Calculated properties

formula	symmetry	system	method	result
InSb2Se	C2/m	(20-1) surface	r2SCAN+rVV10	surface formation energy 0.12 J m-2
monoclinic Sn4TiS6	No. 9	-	a fit to the RPA's screening (on r2SCAN's bands)	reciprocal screening length 1.18 Å⁻¹